Simulation summary

Compound & Space group & System & Functional & Remark & Result & experimental value \\
\hline
Sn₂CdMgO₆ & R3 & -0.5% biaxial strain in the (0001) plane & HSE06@PBE & - & calculated minimum vertical band gap 3.478 eV & - \\
BiSbSe₂Te & R3m & - & PBE+D3(BJ) & - & C13 26.22 GPa; C33 47.46 GPa; C44 32.59 GPa; polycrystalline Poisson's ratio ν (Hill average) 0.244 & - \\
NbTaZr₂N₄ & Pmm2 & - & rVV10 & - & heat of formation -1.44 eV atom⁻¹ & - \\
MoSeTe & - & sheet, +1.5% uniaxial strain in its plane, at right angles to a shortest lattice vector, other dimensions held & rSCAN & doubtful & directionally averaged hole effective mass (harmonic mean) 0.729 m_e & - \\
SnSi₅ & P2₁/m & -2% biaxial strain in the (001) plane & DFT (PBEsol) & - & energy relative to the unstrained structure 8.592 meV atom⁻¹; avg. in-plane stress (+ = tension) -3.007 GPa & - \\
TiMg₇ & P6̄m2 & +1.5% biaxial strain in the (0001) plane, other dimensions held & DFT (PBE) & - & electronic density of states near the Fermi level (within about 0.2 eV) 0.652 states/eV per atom; spin polarization P close to the Fermi level 9.20 %; largest single-site spin moment (m_max) 1.036 Bohr magnetons; energy relative to the unstrained structure 2.993 meV atom⁻¹; avg. in-plane stress (+ = tension) 1.467 GPa & - \\
ZnHgO₂ & Cmmm & +3.6% uniaxial strain along [100], other dimensions held & DFT-LDA & - & energy relative to the unstrained structure 6.680 meV atom⁻¹; uniaxial normal stress (compression negative) 4.337 GPa & - \\
L12 PdFe₃ & Pm3̄m & - & DFT (PBEsol) & - & softest optical mode frequency at q = 0 (negative if unstable) 147.5 cm^-1 & - \\
ReMoS₃Se & Pmm2 & -1.6% biaxial strain in the (010) plane & rev-vdW-DF2 & - & calculated band gap Eg 0.00 eV & - \\
Ga2PAs & Pmn21 & -2% biaxial strain in the (001) plane & mBJ & - & directionally averaged hole effective mass (harmonic mean) 0.252 m_e & - \\
gallium(III) antimonide (GaSb) & Pm3̄m & - & DFT (PBEsol) & - & unit-cell edge length a 3.535 angstrom; density ρ 7.196 g cm⁻³; average nearest-neighbor distance ⟨dNN⟩ 3.062 angstrom; minimum nearest-neighbour distance for Ga 3.062 angstrom & GaSb (F-43m): density 5.619 g/cm³ (single crystal, 293 K) \\
Bi₄NiPdCs₄ & C2/m & - & PET-OMat-S (machine-learned potential) & without LO-TO splitting & maximum zone-center phonon frequency (no LO-TO splitting) 227 cm^-1 & - \\